DFT results

## LaCa2GeS4Cl3 (#36)
DFT (r2SCAN) results
formation energy: -2.06 eV per atom

## CeLi2Rb2Se4 (#12)
hybrid DFT (HSE06) results
computed Eg^dir: 2.09 eV
computed band-gap energy (incl. SOC): 1.73 eV
computed min. direct gap (incl. SOC): 1.93 eV

## In2SeS (#160)
r²SCAN+rVV10 results
average volume per atom: 24.8 Å³ per atom

## GaSm3C (#221)
DFT (r2SCAN) results
interband part of Im ε(ω) at a photon energy of 0.5 eV: 31
interband part of Im ε(ω) at a photon energy of 0.75 eV: 26
interband part of Im ε(ω) at a photon energy of 1 eV: 20
interband part of Im ε(ω) at a photon energy of 1.25 eV: 16
interband part of Im ε(ω) at a photon energy of 1.5 eV: 16
interband part of Im ε(ω) at a photon energy of 2 eV: 21

## YPd14Sb (P4/mmm)
DFT (r2SCAN) results
average volume of yttrium atoms by Bader partitioning: 12.6 Å3
average volume of palladium atoms by Bader partitioning: 15.9 Å3
average volume of antimony atoms by Bader partitioning: 16.9 Å3

## Co2HfY2 (#71)
DFT (r2SCAN) results
remark: metallic, and in good metals electrons carry most of the heat
B/G ratio: 2.35
P-wave velocity VP: 3.95 km/s
transverse sound velocity: 2.06 km/s
average speed of sound: 2.30 km/s
Debye temperature θD: 251 K
minimal lattice thermal conductivity (k_min): 0.60 W/mK

## Sn8AgLa2 (#123)
DFT (r2SCAN) results
real relative permittivity (n² − k²) at 633 nm: -20
Im(ε) at 633 nm: 19

## CuNi3Sc2Si4 (#115)
DFT (r2SCAN) results
reflectivity at 450 nm: 47 %
reflectivity at 550 nm: 45 %
reflectivity at 633 nm: 42 %
reflectivity at 650 nm: 42 %

## Sc8Te (#189)
DFT (r2SCAN) results
⟨q_Bader⟩(Sc): 0.22 e
⟨q_Bader⟩(Te): -1.75 e

## IrRbH2Cl8 (#2)
r²SCAN+rVV10 results
closest H–Cl contact distance: 1.32 Å
closest Ir–Cl contact distance: 2.26 Å
closest Rb–Cl contact distance: 3.45 Å

## SnZnCu6 (#187)
DFT (r2SCAN) results
number of electrons in occupied 5p states per Sn atom: 3.5
mean energy of the filled tin 5p states measured from the Fermi level: -4.33 eV

## InNi4Y (#216)
DFT (r2SCAN) results
interband part of Im ε(ω) at a photon energy of 3 eV: 9.4
interband part of Im ε(ω) at a photon energy of 5 eV: 9.8

## Ag5MnBr12 (C2/m)
r²SCAN+rVV10 results
formation energy: -0.43 eV per atom

## La3Au2Sn4 (C2/m)
DFT (r2SCAN) results
g(EF): 0.62 per eV per atom

## InZnCu2Se4 (#121)
DFT (r2SCAN) results
principal component of the electric field gradient at the copper site: 0.45 ×10²¹ V/m²
electric field gradient asymmetry η at the copper nucleus: 0.00
Cu quadrupolar coupling constant CQ (absolute value): 2.38 MHz
highest NQR transition frequency for Cu: 1.19 MHz
principal component of the electric field gradient at the zinc site: -0.70 ×10²¹ V/m²
electric field gradient asymmetry η at the zinc nucleus: 0.00

## In3Te (#123)
r²SCAN+rVV10 results
elastic modulus c11: 55.2 GPa
elastic modulus c12: 16.4 GPa
elastic modulus c13: 28.0 GPa
elastic modulus c33: 59.2 GPa
elastic modulus c44: 11.1 GPa
elastic modulus c66: 11.5 GPa